ωB97M-V//ωB97X-D3(BJ) run on gas-phase protolytic ligand exchange between Co(CH2CHCH2)(CO)3 and CH3CH(CH3)OH forming Co(CH3CH(CH3)O)(CO)3 and CH3CHCH2 (remark: this method missed its lab check on activation energies) finished: enthalpy of activation at 298 K (triplet pathway, from separated reactants) = 97.2 kJ/mol